Calculated properties

Formula; Space group; System; Theory; Remark; Calculated smallest direct gap [eV]
monoclinic SrCuBiSe3; No. 11; -; HSE06; -; 1.524
monoclinic Li2BrI; No. 8; (010) slab, 4.3 Å thick; GW (G₀W₀@PBE); doubtful; 8.012
KNaGe2As2; -; slab cut parallel to the (11-20) plane, ≈8 Å thick, Na → Ag substitution at the outermost Na sites; HSE12s; doubtful: the cells may differ in a second way, such as a distortion that only some of them made, so their differences needn't come from the stated change; 1.174
rhombohedral LiAuH2; No. 166; (11-20) slab, 7.8 Å thick; HSE06; doubtful: the k-points may have missed a band edge, or a crossing of bands; 2.244